DFT results

Crystal, Symmetry, Method, Remark, Extinction coefficient at 589 nm
HfAl2Ga, "F222, #22", DFT (LDA), doubtful, 2.023
Pd5Pt7Al4, "Amm2, #38", DFT-r2SCAN, doubtful, 3.925
SrPd3Ga, "P4/nmm, #129", DFT-r2SCAN, doubtful, 3.283
Bi2OS2, "Cmc2_1, #36", DFT-PBEsol, doubtful: two programs disagree under PBEsol, 0.920